Calculated properties

Q: What does r2SCAN+SOC give for tetragonal PdTa (100) (P4/nmm) (thickness t = 8.2 Å)?
A: The DOS within ~0.2 eV of EF is 1.085 states/eV per atom.

Q: What does MS-B86bl give for lead replacing vanadium in scheelite-type VScO4 (site fraction 1/4)?
A: The net spin magnetic moment per cell is 1 μ_B and the maximum site-projected spin moment is 0.198 μ_B.

Q: What does DFT (r2SCAN) give for the (11-20) surface of K2PbSnAs2 (P3m1) (6.3 Å film)?
A: The valence band maximum below the vacuum level is 3.50 eV.

Task: estimate the hybrid DFT (HSE06) result for Cd substituting for Zn (site 1 of 4) in MgZnSe2 (Cm) (1 in 8).
Answer: theoretical largest energy gap near the Fermi level 2.749 eV and theoretical energy gap between occupied and unoccupied states 2.749 eV

Q: What does LDA+U give for the (0001) surface of Mg3V2O8 (R-3m) (13.7 Å film)?
A: The valence band maximum below the vacuum level is 7.14 eV.

Q: What does DFT-PBEsol give for S substituting for Fe in LiLa2FeO6 (R-3) (1 in 4) (remark: not the ground state)?
A: The net spin magnetic moment per cell is 8 μ_B and the maximum site-projected spin moment is 2.033 μ_B.

Q: What does DFT (r2SCAN) give for a neutral gold antisite on the zinc site (site 3 of 3) in orthorhombic Zn5Au4Y2 (Fmmm) (vs. pure elements, 33 atoms/cell)?
A: The defect formation enthalpy ΔHf is 0.29 eV.

Q: What does TASK give for Ga3Al2P2As3 (C2)?
A: The theoretical largest energy gap near the Fermi level is 2.385 eV and the theoretical energy gap between occupied and unoccupied states is 2.385 eV.